Relaxed structures from a DFT study of these cases:
- an As vacancy with added H near the interface of Al2O3 on In-terminated InAs(001)
- an As vacancy near the interface of Al2O3 on In-terminated InAs(001)

They can include metastable forms and reference structures, such as a clean host or a free molecule. Learned potentials proposed many of the starting structures, and made any amorphous part.

A periodic cell (Al62As39H3In48O104, charge -2), relaxed in r2SCAN:
256
Lattice="12.2171 0 0 0 12.2171 0 -0.1269 -0.2775 28.9809" pbc="T T T"
In 3.283 5.418 0.036
In 2.659 0.13 0.313
In 11.828 9.011 0.43
In 6.234 8.757 0.462
In 6.134 2.962 0.634
In 8.889 6.154 0.561
In 9.131 11.843 0.611
As 1.323 4.206 1.437
As 4.384 7.328 1.638
As 1.351 10.56 1.745
As 10.638 1.349 1.88
As 4.341 1.478 1.852
As 7.319 10.595 1.975
As 7.494 4.588 2.125
As 10.545 7.452 2.088
In -0.009 5.819 3.24
In 2.893 8.96 3.199
In 2.775 2.999 3.326
In 9.08 2.926 3.396
In 8.958 9.057 3.437
In 5.813 12.143 3.449
In 12.149 12.068 3.42
In 5.829 6.047 3.489
As 1.4 7.455 4.813
As 1.38 1.429 4.93
As 7.453 1.419 4.89
As 10.633 4.428 4.891
As 4.309 4.458 4.931
As 4.333 10.497 4.864
As 10.528 10.584 4.914
As 7.422 7.549 4.953
In 5.885 2.924 6.436
In 9.004 5.954 6.365
In 12.047 8.981 6.386
In 2.869 12.07 6.428
In 8.979 12.104 6.45
In 12.06 2.911 6.5
In 2.847 6.004 6.497
In 5.914 9.073 6.466
As 7.464 4.445 7.907
As 10.499 7.466 7.922
As 1.32 10.562 7.929
As 4.324 1.42 7.976
As 10.503 1.399 7.985
As 1.326 4.468 8.028
As 4.432 7.513 7.981
As 7.426 10.605 7.987
In 5.868 -0.076 9.506
In 8.982 2.955 9.504
In 5.94 5.927 9.501
In 8.951 8.986 9.454
In 2.91 9.093 9.45
In 12.068 12.121 9.53
In 2.78 2.91 9.618
In 11.946 5.936 9.559
As 1.389 7.515 10.879
As 10.514 10.513 10.925
As 7.384 1.474 10.988
As 7.436 7.472 11.021
As 4.438 4.397 11.063
As 10.442 4.417 11.127
As 4.334 10.652 11.054
As 1.114 1.54 11.198
In 8.828 11.972 12.332
In -0.037 9.082 12.425
In 2.831 5.974 12.458
In 5.801 8.943 12.49
In 2.822 0.068 12.563
In 6.061 3.024 12.729
In 8.906 5.946 12.674
In 11.536 2.846 13.095
H 9.772 0.703 13.487
As 10.858 7.381 13.849
As 7.47 10.394 13.879
As 1.386 4.378 13.999
As 4.188 7.552 14.037
As 1.183 10.826 14.03
As 4.493 1.395 14.191
As 7.6 4.387 14.396
In 9.396 9.114 15.145
In 9.723 1.701 15.414
In 3.203 3.28 15.507
In 5.812 5.987 15.519
In 2.829 9.448 15.481
In 6.051 11.872 15.525
In 0.113 5.971 15.611
H 8.49 7.642 15.747
O 7.676 1.071 15.811
In 11.743 11.833 16.003
O 4.666 10.164 16.197
O 11.194 9.746 16.278
O 4.083 4.982 16.452
O 6.454 7.645 16.679
O 11.181 5.21 17.048
O 1.547 6.765 17.019
Al 5.182 8.745 17.161
O 8.441 9.835 17.16
O 1.409 0.101 17.306
O 9.113 2.533 17.363
O 2.432 2.693 17.38
Al 3.166 6.051 17.541
O 3.911 7.633 17.503
Al 8.02 8.081 17.454
Al 7.468 1.372 17.557
O 1.909 9.664 17.551
O 6.038 0.221 17.675
O 8.309 5.295 17.727
O 9.813 7.744 17.741
Al 9.907 5.985 17.849
Al 10.874 9.149 17.882
Al 1.05 1.681 17.998
O 11.571 1.707 17.955
Al 1.493 8.097 18.187
Al 8.382 3.73 18.432
O 8.69 0.419 18.488
O 6.832 2.815 18.521
O 5.901 9.666 18.456
Al 8.821 10.921 18.465
Al 2.011 11.164 18.473
O 10.591 10.702 18.746
Al 5.319 11.281 18.74
Al 10.037 1.685 18.794
Al 2.981 3.243 18.981
O 2.669 4.98 18.992
O 12.119 8.473 18.964
O 7.523 7.719 19.158
O 3.621 11.278 19.212
O 5.553 5.202 19.272
O 9.98 5.812 19.603
O 2.321 7.486 19.585
O 1.678 2.206 19.652
Al 5.877 3.595 19.808
Al 6.374 6.574 19.829
O 9.228 2.98 19.869
O 8.241 10.116 19.864
O 0.882 11.605 19.883
O 4.33 2.696 20.006
Al 6.697 9.19 20.067
Al 11.284 11.499 20.172
O 10.636 0.896 20.401
O 5.316 7.942 20.357
Al 1.986 5.824 20.472
O 0.22 6.186 20.458
O 5.839 11 20.508
O 11.558 3.378 20.591
Al 11.145 5.026 20.617
Al 11.753 7.878 20.631
Al 3.612 7.99 20.659
Al 9.129 6.578 20.972
O 9.979 8.108 21.038
Al 0.903 2.874 21.077
O 7.46 6.141 21.201
Al 4.158 10.969 21.188
O 3.087 9.544 21.32
Al 1.548 0.068 21.433
Al 10.104 2.359 21.438
O 6.643 3.678 21.383
Al 8.999 9.726 21.411
O 3.292 0.309 21.502
O 10.674 10.495 21.514
Al 4.316 1.809 21.635
O 1.773 4.307 21.593
O 3.237 6.516 21.561
O 5.995 1.192 21.808
O 7.417 8.823 21.865
O 10.104 5.422 22.009
O 0.41 8.359 22.027
O 0.845 1.495 22.152
O 8.312 11.183 22.259
Al 6.59 11.758 22.262
O 8.725 1.626 22.443
O 0.856 11.017 22.386
Al 7.154 2.468 22.559
Al 7.038 5.182 22.63
Al 1.788 9.473 22.627
O 5.077 10.974 22.788
O 3.722 2.826 22.896
O 10.97 3.001 23.038
O 5.32 5.123 23.091
Al 4.104 6.408 23.051
Al 11.483 10.788 23.09
O 4.935 7.874 23.32
Al 6.648 8.175 23.332
Al 9.009 0.13 23.45
O 10.893 0.242 23.438
O 8.074 3.982 23.408
Al 1.69 4.565 23.406
O 0.304 5.62 23.472
Al 10.782 5.002 23.631
Al 12.082 1.703 23.687
Al 0.189 7.498 23.832
O 1.919 8.2 23.845
O 7.384 6.596 23.86
O 2.693 10.496 23.88
O 7.09 0.052 24.015
Al 4.771 3.672 23.97
O 6.177 2.573 24.14
O 2.955 5.602 24.147
O 11.637 9.452 24.224
Al 4.177 11.264 24.243
O 1.12 3.155 24.313
O 10.633 6.781 24.273
O 6.681 9.17 24.839
O 9.135 11.327 24.939
O 4.474 0.574 25.04
Al 8.333 3.571 25.085
O 10.012 4.253 25.242
Al 2.607 9.202 25.187
O 0.594 0.906 25.281
Al 6.405 1.154 25.317
Al 7.497 10.683 25.35
O 4.487 4.384 25.603
Al 7.286 6.323 25.642
O 4.363 10.142 25.631
O 0.492 7.609 25.732
O 8.148 1.963 25.831
Al 3.651 6.026 25.826
Al 1.32 2.455 25.911
O 3.508 7.834 25.912
Al 10.415 6.895 25.989
Al 5.209 8.482 25.956
Al 12.009 9.288 25.975
O 7.23 4.561 26.109
O 5.668 6.767 26.157
O 1.451 10.149 26.235
O 8.687 7.059 26.4
O 6.503 11.771 26.39
O 11.4 10.903 26.536
Al 0.675 11.79 26.484
Al 4.074 1.263 26.621
Al 9.708 11.109 26.597
O 5.615 2.13 26.737
O 2.753 2.273 26.789
Al 5.666 3.901 26.782
Al 10.883 4.056 26.795
O 8.367 9.956 26.801
O 10.677 8.412 26.902
O 0.166 3.164 27.006
O 11.441 5.72 26.95
O 2.397 5.672 27.088
Al 0.827 6.594 27.147
Al 5.138 10.906 27.062
Al 8.681 1.76 27.548
O 5.515 9.29 27.618
O 3.994 -0.168 27.722
O 9.464 0.198 27.698
Al 8.99 8.569 27.659
O 10.012 2.897 27.804
O 0.911 0.404 28.05
H 9.223 5.084 28.1
O 5.051 4.244 28.402
O 0.872 7.499 28.596
O 7.556 1.632 28.848
In 11.887 2.078 28.805
O 7.915 7.698 28.822
O 9.899 9.746 28.891

A periodic cell (Al62As39H3In48O104, charge +1, net moment 1 μB), relaxed in r2SCAN:
256
Lattice="12.2171 0 0 0 12.2171 0 -0.1269 -0.2775 28.9809" pbc="T T T"
O 8.17 8.027 0.038
In 2.675 0.211 0.328
In 11.9 9.198 0.409
In 6.179 2.965 0.543
In 6.286 8.744 0.484
In 8.976 6.132 0.598
In 9.076 12.013 0.651
As 1.359 4.235 1.4
As 4.41 7.343 1.626
As 4.41 1.524 1.843
As 1.436 10.632 1.781
As 10.724 1.406 1.903
As 10.662 7.529 2.016
As 7.381 10.613 1.992
As 7.523 4.575 2.095
In 0.098 5.901 3.19
In 3 9.018 3.193
In 2.861 3.079 3.286
In 5.903 -0.015 3.436
In 9.175 3.011 3.383
In 5.894 6.073 3.449
In 9.064 9.096 3.397
In 0.011 12.129 3.442
As 1.498 7.515 4.798
As 1.49 1.497 4.918
As 7.562 1.483 4.868
As 4.395 4.507 4.923
As 10.718 4.544 4.867
As 7.506 7.596 4.902
As 4.43 10.561 4.864
As 10.619 10.62 4.907
In 9.104 6.07 6.347
In 9.072 -0.06 6.403
In 6.018 3.007 6.388
In 12.156 2.997 6.428
In 12.156 9.034 6.354
In 6.025 9.128 6.427
In 2.981 12.142 6.415
In 2.975 6.093 6.46
As 4.519 1.462 7.943
As 10.601 1.475 7.922
As 7.53 4.591 7.893
As 10.587 7.589 7.944
As 1.459 10.579 7.906
As 1.439 4.549 7.958
As 4.551 7.587 7.982
As 7.539 10.659 7.962
In 3.004 3.04 9.439
In 9.058 3.056 9.365
In 12.135 12.118 9.387
In 6.026 -0.046 9.511
In 6.06 6.074 9.549
In 12.121 6.065 9.468
In 9.046 9.121 9.491
In 3.054 9.151 9.472
As 1.466 1.445 10.896
As 1.513 7.58 10.908
As 7.556 1.58 10.951
As 10.55 4.527 10.967
As 10.621 10.662 10.982
As 4.514 4.5 11.053
As 7.542 7.642 11.116
As 4.506 10.692 11.088
In 12.007 2.834 12.342
In 9.195 0.157 12.409
In 0.078 9.177 12.402
In 2.901 6.018 12.517
In 2.953 0.05 12.564
In 6.018 2.943 12.595
In 9.184 6.143 12.559
In 6.033 9.207 12.701
H 10.623 1.521 12.922
As 10.949 7.542 13.873
As 1.393 4.283 13.981
As 7.505 4.615 14.034
As 1.209 10.937 14.01
As 4.279 7.65 14.089
As 7.653 10.944 14.056
As 4.516 1.456 14.231
H 7.928 7.853 15.034
In 9.215 9.102 15.082
In 0.028 5.893 15.486
In 2.801 9.53 15.456
In 3.258 3.325 15.582
In 5.853 6.062 15.571
In 5.993 -0.111 15.819
In 8.504 3.314 16.025
O 10.998 9.732 16.217
In 11.826 11.775 16.165
O 4.629 10.017 16.325
O 7.244 1.659 16.379
O 4.078 5.094 16.471
O 10.665 5.172 16.507
O 1.486 6.607 16.944
O 6.363 7.591 16.908
O 1.643 -0.108 17.214
O 2.659 2.583 17.445
O 8.006 4.902 17.425
Al 5.029 8.661 17.391
O 1.672 9.427 17.399
O 8.521 9.846 17.378
Al 9.497 5.888 17.523
O 9.364 7.623 17.462
Al 3.072 5.986 17.645
O 11.86 1.421 17.669
O 9.511 2.844 17.797
Al 7.698 8.313 17.836
Al 10.421 9.137 17.764
O 5.857 0.119 18.013
Al 1.355 1.454 17.958
Al 7.187 1.317 18.109
Al 1.069 7.931 18.059
O 3.887 7.522 18.154
Al 1.988 10.867 18.383
O 6.085 9.509 18.551
O 8.51 0.449 18.74
O 11.676 8.261 18.736
O 10.519 10.7 18.726
Al 8.753 11.01 18.683
Al 10.752 2.129 18.828
Al 8.49 3.828 18.894
O 7.001 2.82 19.022
O 2.568 4.878 19.001
O 3.568 10.801 18.973
Al 5.235 11.042 19.011
Al 2.989 3.155 19.124
O 9.516 5.497 19.312
O 5.501 5.064 19.493
O 1.805 7.418 19.549
O 7.555 7.527 19.451
O 1.749 1.971 19.669
O 11.805 3.361 19.701
O 0.901 11.398 19.799
O 8.151 10.064 20.01
O 4.341 2.588 20.136
Al 6.215 6.477 20.061
Al 11.32 11.43 20.089
Al 5.868 3.529 20.177
O 12.084 5.944 20.24
Al 3.457 7.829 20.165
O 10.805 0.913 20.263
O 9.447 3.213 20.312
Al 10.794 4.677 20.404
Al 1.673 5.7 20.402
O 5.231 7.875 20.44
Al 6.628 9.085 20.364
Al 11.588 7.655 20.471
Al 8.9 6.581 20.746
O 5.664 10.663 20.773
O 9.866 8.051 20.887
Al 0.649 2.69 21.013
O 3.01 9.271 21.183
Al 1.693 -0.187 21.327
O 3.095 6.432 21.303
O 7.346 6.047 21.355
O 3.445 -0.072 21.514
Al 10.018 2.026 21.477
O 1.514 4.201 21.532
Al 9.014 9.645 21.499
O 10.667 10.491 21.457
Al 4.283 1.528 21.642
O 6.011 0.992 21.702
O 6.734 3.524 21.709
O 9.997 5.502 21.779
O 0.245 8.141 21.89
Al 4.145 10.454 21.917
O 7.407 8.748 22.04
O 1.072 1.254 22.062
O 11.392 2.742 22.317
O 0.91 10.817 22.346
Al 6.672 11.649 22.317
Al 1.656 9.177 22.356
O 8.373 11.104 22.43
O 8.801 1.609 22.617
Al 7.063 2.092 22.711
Al 7.018 5.116 22.805
Al 3.957 6.39 22.824
O 3.854 2.578 22.928
O 5.198 5.12 22.954
Al 11.5 10.75 23.018
O 4.802 7.857 23.193
O 5.412 10.82 23.172
Al 1.335 4.585 23.291
O -0.042 5.627 23.447
O 10.923 0.188 23.463
Al 0.066 1.566 23.529
Al 6.502 8.119 23.467
O 3.067 10.336 23.542
O 8.466 4.397 23.559
Al 10.25 5.246 23.559
Al 9.014 0.07 23.661
Al -0.053 7.488 23.73
O 1.748 8.19 23.785
O 7.154 0.458 23.891
Al 4.745 3.685 23.888
O 2.739 5.547 23.936
O 7.148 6.567 24.068
O 11.508 9.376 24.094
O 6.323 2.813 24.225
O 0.985 3.112 24.208
O 10.319 6.909 24.239
Al 4.29 11.272 24.413
O 4.504 0.648 25.049
O 6.566 9.068 25.027
Al 2.687 9.152 24.971
Al 8.354 3.634 25.147
O 9.014 11.237 25.133
O 0.765 0.849 25.159
O 10.11 4.156 25.244
Al 6.476 1.241 25.39
O 4.472 4.539 25.502
Al 3.318 5.934 25.619
O 0.249 7.53 25.63
Al 7.489 10.47 25.619
O 3.557 7.72 25.721
Al 1.311 2.455 25.817
Al 7.281 6.384 25.849
Al 11.989 9.318 25.826
O 4.209 10.137 25.765
O 8.178 2.001 25.886
O 1.462 10.127 25.919
Al 10.445 6.979 25.984
O 7.241 4.599 26.189
Al 5.169 8.422 26.21
O 6.433 11.74 26.295
O 11.444 10.946 26.398
Al 0.746 11.764 26.372
O 8.744 7.052 26.544
Al 4.071 1.383 26.601
O 2.787 2.448 26.642
O 5.624 2.233 26.743
Al 5.618 4.04 26.745
O 5.852 6.89 26.677
Al 10.923 4.058 26.793
O 10.609 8.573 26.805
Al 9.779 10.922 26.875
O 0.183 3.124 26.962
O 2.238 5.676 27.005
O 11.367 5.755 27.025
Al 0.723 6.644 27.117
O 8.247 9.918 27.076
Al 5.06 10.973 27.119
Al 8.761 1.761 27.564
O 3.986 -0.021 27.722
O 9.559 0.215 27.718
Al 9.012 8.506 27.737
O 5.398 9.397 27.767
O 0.987 0.388 27.945
O 10.056 2.923 27.853
H 9.154 5.032 28.127
O 4.997 4.257 28.382
O 0.877 7.745 28.406
In 11.907 2.028 28.741
O 10.032 9.974 28.746
O 7.607 1.53 28.851
In 3.151 5.178 28.947

A periodic cell (Al62As39H3In48O104), relaxed in r2SCAN:
256
Lattice="12.2171 0 0 0 12.2171 0 -0.1269 -0.2775 28.9809" pbc="T T T"
O 8.175 8.051 0.041
In 2.679 0.233 0.327
In 11.911 9.204 0.403
In 6.172 2.991 0.512
In 6.296 8.76 0.518
In 8.974 6.147 0.589
In 9.095 12.026 0.659
As 1.365 4.256 1.391
As 4.407 7.356 1.63
As 4.417 1.544 1.839
As 1.441 10.645 1.775
As 10.739 1.427 1.896
As 10.664 7.534 2.007
As 7.393 10.631 2.007
As 7.519 4.584 2.083
In 0.086 5.903 3.197
In 2.994 9.026 3.199
In 2.86 3.087 3.284
In 5.893 -0.007 3.443
In 9.167 3.011 3.376
In 5.889 6.072 3.448
In 9.064 9.086 3.404
In 0.007 12.137 3.44
As 1.49 7.519 4.798
As 1.489 1.501 4.915
As 7.562 1.479 4.865
As 4.395 4.506 4.923
As 10.708 4.537 4.868
As 7.5 7.585 4.909
As 4.421 10.563 4.872
As 10.618 10.616 4.897
In 6.018 3 6.39
In 12.153 2.995 6.436
In 9.086 6.043 6.366
In 12.145 9.038 6.362
In 6.011 9.115 6.436
In 2.958 12.135 6.43
In 9.052 12.127 6.4
In 2.96 6.084 6.458
As 10.594 1.439 7.897
As 4.51 1.461 7.931
As 7.539 4.54 7.922
As 10.575 7.576 7.934
As 1.424 10.584 7.926
As 1.432 4.55 7.964
As 4.535 7.567 7.982
As 7.529 10.635 7.975
In 12.113 -0.073 9.433
In 2.996 3.028 9.446
In 9.092 2.994 9.393
In 5.995 -0.057 9.504
In 6.048 6.041 9.546
In 12.097 6.061 9.478
In 3.025 9.132 9.467
In 9.029 9.07 9.507
As 1.447 1.479 10.903
As 10.606 4.452 10.949
As 1.473 7.593 10.913
As 7.551 1.523 10.99
As 10.592 10.632 11.007
As 4.513 4.478 11.062
As 7.511 7.589 11.131
As 4.474 10.676 11.067
In 8.824 11.971 12.425
In 2.861 -0.012 12.544
In 12.036 2.819 12.475
In 2.885 6.023 12.496
In 9.126 5.968 12.503
In 0.064 9.179 12.477
In 5.984 2.883 12.624
In 5.93 9.139 12.691
H 10.898 1.768 13.323
As 10.943 7.361 13.76
As 1.47 4.305 13.97
As 7.481 4.5 14.094
As 4.178 7.684 14.078
As 1.086 11.015 14.064
As 4.454 1.391 14.217
As 7.483 10.685 14.245
H 7.757 7.534 14.846
In 9.142 8.721 15.032
In 0.065 5.853 15.486
In 5.865 6.184 15.491
In 2.716 9.626 15.454
In 3.331 3.353 15.571
In 10.959 11.866 15.762
In 5.732 12.007 15.927
In 8.448 3.071 16.064
O 10.824 9.63 16.065
O 4.593 10.055 16.306
O 4.108 5.149 16.421
O 7.103 1.509 16.478
O 10.789 5.17 16.617
O 1.491 6.633 16.933
O 6.259 7.67 16.911
O 9.228 7.571 17.279
O 1.567 9.465 17.34
O 8.106 4.735 17.413
O 8.524 9.822 17.448
O 2.405 -0.064 17.49
O 2.775 2.694 17.455
Al 9.504 5.848 17.501
Al 4.928 8.755 17.497
O -0.065 1.338 17.602
Al 3.082 6 17.599
Al 10.332 9.149 17.668
O 9.608 2.664 17.813
Al 7.621 8.33 17.837
Al 1.63 1.384 17.945
Al 0.998 7.955 18.014
O 5.584 0.113 18.148
Al 6.991 1.226 18.218
O 3.853 7.503 18.17
Al 2.126 10.76 18.414
O 11.566 8.227 18.648
O 6.163 9.533 18.561
Al 11.034 2.095 18.678
O 10.513 10.722 18.664
Al 8.735 10.984 18.745
O 8.268 0.356 18.905
Al 8.568 3.696 18.872
O 3.671 10.08 18.944
O 7.015 2.794 19.035
O 2.576 4.957 18.998
Al 3.039 3.245 19.136
Al 5.181 10.943 19.118
O 9.55 5.549 19.291
O 7.565 7.519 19.443
O 5.511 5.073 19.474
O 1.718 7.583 19.561
O 1.829 2.035 19.676
O 11.832 3.374 19.682
O 0.981 11.338 19.79
Al 11.372 11.426 20.004
O 10.86 0.924 20.146
O 4.382 2.63 20.143
Al 6.203 6.49 20.053
Al 3.442 7.997 20.066
O 8.17 10.037 20.073
Al 5.909 3.559 20.174
O 12.101 5.957 20.216
O 9.439 3.307 20.369
Al 10.795 4.694 20.38
Al 1.685 5.778 20.383
Al 11.583 7.659 20.417
O 5.234 7.905 20.417
Al 6.664 9.068 20.404
Al 8.905 6.584 20.717
O 5.664 10.625 20.842
O 9.873 8.059 20.888
Al 0.71 2.716 20.99
O 3.088 6.542 21.247
O 7.345 6.07 21.35
O 3.011 9.299 21.283
Al 1.727 12.011 21.33
O 3.493 -0.095 21.419
Al 10.058 2.029 21.383
O 10.701 10.527 21.412
O 1.538 4.253 21.521
Al 9.055 9.635 21.528
Al 4.315 1.532 21.606
O 6.043 0.995 21.693
O 6.743 3.543 21.721
O 10.021 5.538 21.771
O 0.192 8.127 21.888
O 1.124 1.252 22.044
Al 4.162 10.43 22.038
O 7.431 8.742 22.079
O 11.432 2.719 22.266
Al 1.592 9.145 22.307
Al 6.709 11.657 22.313
O 0.933 10.814 22.36
O 8.843 1.599 22.544
O 8.406 11.092 22.468
Al 7.105 2.105 22.695
Al 7.019 5.137 22.792
Al 3.958 6.452 22.76
O 3.894 2.564 22.916
O 5.187 5.16 22.913
Al 11.509 10.776 22.991
O 4.806 7.916 23.175
O 5.47 10.862 23.235
Al 1.34 4.628 23.274
O 10.95 0.204 23.458
Al 0.095 1.581 23.495
Al 10.241 5.279 23.546
O -0.048 5.649 23.464
Al 6.507 8.135 23.486
Al 9.048 0.101 23.646
O 8.475 4.433 23.552
O 3.114 10.45 23.616
Al -0.08 7.51 23.728
O 1.732 8.261 23.785
O 7.199 0.519 23.887
Al 4.765 3.71 23.851
O 2.742 5.614 23.897
O 7.127 6.576 24.082
O 11.483 9.409 24.083
O 6.359 2.862 24.22
O 1.012 3.139 24.182
O 10.307 6.938 24.241
Al 4.363 11.329 24.483
Al 2.69 9.22 24.958
O 4.557 0.722 25.069
O 0.781 0.879 25.147
Al 8.342 3.672 25.141
O 6.575 9.081 25.051
O 9.024 11.281 25.138
O 10.101 4.186 25.246
Al 6.496 1.29 25.388
O 4.474 4.571 25.467
Al 3.33 5.985 25.577
O 0.241 7.562 25.62
Al 7.503 10.496 25.612
O 3.562 7.776 25.701
Al 1.326 2.486 25.796
Al 11.984 9.351 25.812
O 4.233 10.184 25.821
O 8.189 2.043 25.899
Al 7.273 6.421 25.86
O 1.458 10.159 25.924
Al 10.44 7.006 25.986
O 7.241 4.64 26.195
Al 5.166 8.464 26.233
O 6.45 11.768 26.291
O 11.446 10.979 26.395
Al 0.749 11.798 26.363
O 8.739 7.093 26.547
Al 4.098 1.432 26.622
O 2.793 2.473 26.643
Al 5.61 4.094 26.732
O 5.833 6.914 26.685
O 5.647 2.288 26.762
Al 10.928 4.082 26.783
O 10.619 8.598 26.811
O 0.191 3.151 26.939
Al 9.78 10.969 26.86
O 2.249 5.713 26.967
O 11.37 5.78 27.018
Al 0.728 6.669 27.096
O 8.262 9.955 27.076
Al 5.1 11.008 27.165
Al 8.774 1.795 27.574
O 4.025 0.027 27.745
O 9.57 0.246 27.727
Al 9.022 8.545 27.747
O 5.424 9.425 27.802
O 0.998 0.414 27.94
O 10.074 2.953 27.863
H 9.137 5.056 28.109
O 4.982 4.301 28.369
O 0.89 7.742 28.409
In 11.93 2.066 28.737
O 10.038 9.987 28.759
O 7.614 1.555 28.855
In 3.139 5.222 28.923
